{"compound": "NiBi2", "space_group": "C2/m", "system": "(001) surface, 16.4 Å film", "method": "PBE", "surface energy per unit area [J/m^2]": 0.25}